Calculated properties

Sc<sub>4</sub>Li<sub>2</sub>AlGa<sub>3</sub> (space group Amm2) | HSE06 hybrid DFT | calculated energy gap 0.0 eV
full-Heusler ZrNi<sub>2</sub>Ga, (110) face, t<sub>film</sub> = 4.3 Å | r²SCAN+SOC | calculated energy gap 0.0 eV [measured: bulk ZrNi2Ga (L2_1 Heusler, Fm-3m): band gap = 0 eV (a metal, no gap)]